The reaction O-H* + Ta(NMe2)5 → O-Ta(NMe2)4* + HNMe2 (Ta(NMe2)5 = pentakis(dimethylamido)tantalum) at a full inhibitor layer of (dimethylamino)trimethylsilane (bound by SiMe3(NMe2) + H* → SiC3H9* + C2H7N; 0.7 per nm²) on amorphous SiO₂ with a methylated surface, used as a model of SiOCH, having 2.8 Si-CH₃ and 1.4 OH per square nanometer (1.45 nm² surface unit cell) was studied in HSE06-D3(BJ)//r²SCAN+rVV10 (remark: not checked against measurements; one patch of a glass that a learned potential made; the slab may have a lower form), where its transition-state energy (relative to the separated reactants) equals 0.11 eV, its activation barrier (from the adsorbed state) equals 1.01 eV, its shift of the transition-state energy by the inhibitor (inhibited less uninhibited surface, each at its best site) equals 1.08 eV, its reaction energy (from the separated reactants to the adsorbed products) equals -1.07 eV and its reaction energy (from the separated reactants to the separated products) equals -0.73 eV.